Calculations on SnSbO2Br in Cmcm with r2SCAN yield a hole mass (along c) of 0.57 m_e, a hole mass (along a) of 0.85 m_e and a hole mass (along b) of 2.9 m_e.

Calculations on α-zinc pyrovanadate with r2SCAN yield a hole mass (at 10° from c) of 1.0 m_e, a hole mass (at 10° from the normal to the bc plane) of 3.9 m_e and a hole mass (along b) of 8.3 m_e.

With r2SCAN+rVV10, we obtain for KAuTe2 in P4/mbm a hole mass (in the ab plane) of 0.74 m_e.

Calculations on C4H5N5O2 in P21/c with r2SCAN+rVV10 yield a hole mass (at 3° from the normal to the bc plane) of 11 m_e and a hole mass (along b) of 39 m_e.

Calculations on Cs2NaVSe4 in P21/m with r2SCAN+rVV10 yield a hole mass (along b) of 0.55 m_e, a hole mass (at 23° from [101]) of 2.5 m_e and a hole mass (at 5° from [10−1]) of 5.2 m_e.

With r2SCAN+rVV10, we obtain for CsRbP3 in Fmmm a hole mass (along b) of 0.53 m_e, a hole mass (along c) of 0.99 m_e and a hole mass (along a) of 1.4 m_e.

Calculations on Ba3MnMo2O9 in C2 with r2SCAN+U yield a hole mass (along a) of 1.5 m_e, a hole mass (along b) of 3.4 m_e and a hole mass (along c) of 6.2 m_e.

With r2SCAN+U, we obtain for Ba2Mn(OH)6 in P21/c a hole mass (along b) of 12 m_e and a hole mass (at 2° from the normal to the ab plane) of 30 m_e.